At the hybrid DFT (HSE06) level, an O vacancy close to the interface of a HfO₂/SiO₂ gate stack on Si₀.₇₅Ge₀.₂₅(001) biaxially strained to match Si (2.6 Å into the amorphous SiO2 from interface 1, the upper (001) face of Si0.75Ge0.25 against SiO2, total charge 0, reaction: among the atoms of Si-Si + H2O, a step that breaks Si-H and O-H and forms Si-H and O-H) (remark: one path at one site in one model; a more direct path may be much lower; not checked against measurements) shows a transition-state energy relative to the isolated neutral site and gas-phase H₂O of 0.31 eV.

According to hybrid DFT (HSE06), a normal, non-defective Si-O bond near the interface of HfO₂/SiO₂ on silicon(110) (1.0 Å into the amorphous SiO2 from interface 1, the upper (110) face of Si against SiO2, total charge 0, reaction: among the atoms of Si-O + H2O, a step that breaks O-H and forms O-H, O-Hf and Si-O) (remark: one path at one site in one model; a more direct path may be much lower; an end point may not be fully relaxed; may include a change elsewhere in the stack; not checked against measurements) has a transition-state energy relative to the isolated neutral site and gas-phase H₂O of 1.09 eV.